Ru_Ni substitutional defect at the Σ7 (321)[-111] symmetric tilt GB in NiAl (CsCl type), solute on the roomiest Ni site, 0.92 nm² of boundary per solute atom by r²SCAN (remark: not checked against measurements) => segregation energy relative to a substitutional site in bulk NiAl (negative = favorable segregation) -0.16 eV
tantalum substituted for aluminum at the coincidence interface of NiAl(110) and oxygen-terminated alpha-quartz SiO2(0001), substitutional solute on the Al sublattice at 1.0 Å from the interfacial plane, 1.74 nm² per solute, 15:8 supercell matching, rotation 30°, in-plane strain in SiO2 of 2.9% and 0.8% by r²SCAN (remark: not checked against measurements; an idealized interface, with no sites tried inside the SiO2; the partner has distorted) => segregation energy relative to a substitutional site in bulk NiAl (negative = favorable segregation) -0.76 eV
Al substituting for Ni at the coincidence interface of NiAl(110) with N-terminated wurtzite AlN(000-1), substituting on the most open Ni site, one antisite atom per 0.93 nm², matched at 8:11 surface cells, rotated by 12.4°, AlN strained by 3.7% and -2.7% by r²SCAN (remark: not checked against measurements; an idealized interface, with no sites tried inside the AlN) => segregation energy relative to a substitutional site in bulk NiAl (negative = favorable segregation) -1.68 eV